Calculations on Na (C2/m) with MS2 yield a computed bandgap of 0.00 eV. In experiments on Na (phase not stated), the band gap is 0 eV (a metal, no gap).
Calculations on PtTe (P-6m2) with r2SCAN meta-GGA yield a density of states N(E) averaged over approximately EF ± 0.2 eV of 0.567 states/eV per atom, a ⟨vF⟩ of 5.388 10⁵ m/s, an unscreened plasma energy averaged over polarisation directions of 5.363 eV, a ħω_p,ab of 4.120 eV, a Drude plasma energy ħω_p along the c axis of 7.234 eV and a bulk resistivity × MFP, directional mean of 11.57 10⁻¹⁶ Ω m².